Computed values

crystal & space group & system & theory & remark & result \\
\hline
Ti3Pt3Sn2Si & P3m1 & - & WC & doubtful: it includes the strain energy of another functional's geometry & energy of formation -0.87 eV per atom \\
CaScTaAu2 & I-4m2 & - & PET-MAD-S 1.6 (machine-learned potential) & without LO-TO splitting & top optical phonon 249 cm⁻¹ \\
Ca3La3AlGa2Si3 & C2 & - & DFT-PBEsol & - & lowest optical phonon at the zone centre (negative if imaginary) 89.80 cm⁻¹ \\
RbKAuAs & Ama2 & at a pressure of 3 GPa & DFT-PBEsol & - & volume 27.2 Å³ per atom \\